First-principles data

We ran r²SCAN on Ir on W's site in WO3 (space group P21/c) (remark: the spin is unsure) and found that its unpaired electron number in the q = +3 state is 0.0, its unpaired electron number in the q = +2 state is 1, its unpaired electron number in the q = +1 state is 2, its unpaired electron number in the q = 0 state is 3, its unpaired electron number in the q = -1 state is 2 and its unpaired electron number in the q = -3 state is 0.0.